Within SevenNet-l3i5 (machine-learned potential), Nb<sub>6</sub>Fe<sub>7</sub> μ phase is found to have a volume of 14.2 Å3/atom. TiNi<sub>5</sub>Cu<sub>2</sub> in I4/mmm (-0.8% biaxial strain parallel to (001)) was studied in DFT-r2SCAN, where its volume equals 11.1 Å3/atom. WIrCoCu in F-43m (at p = 4 GPa) was studied in SevenNet-l3i5 (machine-learned potential), where its volume equals 13.4 Å3/atom. Mn<sub>3</sub>IrCu<sub>2</sub>Al<sub>3</sub> in P-62m (at p = 12 GPa) was studied in MACE-MPA-0 (machine-learned potential), where its volume equals 12.8 Å3/atom. Sr4In4AsP3 in Pm was studied in DFT-r2SCAN, where its volume equals 28.2 Å3/atom. Hf<sub>5</sub>Ga<sub>2</sub>Si<sub>3</sub> in R-3m was studied in DFT-r2SCAN, where its volume equals 19.7 Å3/atom. Y<sub>6</sub>As<sub>2</sub>P<sub>3</sub>Te in C2/m was studied in DFT-HSE06, where its volume equals 24.3 Å3/atom. Within SevenNet-0 (machine-learned potential), ScFeC<sub>2</sub> in Amm2 is found to have a volume of 10.8 Å3/atom.